{"formula": "Pb2TiSnO6", "sg": "P4/mmm, #123", "xc": "r2SCAN meta-GGA", "remark": "doubtful", "mean electron mass [electron masses]": 0.77}
{"formula": "In2GaAlP4", "sg": "P-4m2, #115", "case": "(001)-plane biaxial strain: -0.5%", "xc": "r2SCAN meta-GGA", "mean electron mass [electron masses]": 0.15}
{"formula": "CdHg5S6", "sg": "C2, #5", "xc": "DFT (PBE)", "mean electron mass [electron masses]": 0.47}
{"formula": "RuO4", "sg": "C2/c, #15", "case": "under an applied pressure of 8 GPa", "xc": "rev-vdW-DF2", "mean electron mass [electron masses]": 1.72}
{"formula": "AlB3N2As2", "sg": "Pmm2, #25", "case": "under an applied pressure of 4 GPa", "xc": "r2SCAN meta-GGA", "mean electron mass [electron masses]": 0.42}
{"formula": "La2GaAlS6", "sg": "C2/m, #12", "xc": "DFT (PBE)", "mean electron mass [electron masses]": 0.43}
{"formula": "TiZrGe2O8", "sg": "I-4m2, #119", "xc": "DFT (PBEsol)", "remark": "doubtful", "mean electron mass [electron masses]": 3.20}
{"formula": "Na2GeO3", "sg": "Cmc2_1, #36", "case": "(001)-plane biaxial strain: +1.5%", "xc": "DFT (PBE)", "mean electron mass [electron masses]": 0.43}